Calculated properties

crystal & case & theory & remark & E − E(AbbA BaC) [meV per unit cell] & interlayer gap Δz between the interfacial atomic planes [Å] & change in electrostatic potential from the bottom vacuum to the top vacuum [mV] \\
\hline
antiparallel bilayer of MgCl2 on GaS with its upper layer shifted 5/6 of the cell's long diagonal from AbbA AcB stacking & sites lettered from the bottom, anions in capitals, strained to a common lattice, AbbA BaC is at 1/3 & r2SCAN+rVV10 & not checked against measurements & 32.84 & 3.515 & 55.5 \\